crystal & space group & functional & theoretical energy gap [eV] \\
\hline
YPS$_{4}$ (yttrium thiophosphate) & P2$_{1}$/c, monoclinic & DFT-HSE06 & 3.16 \\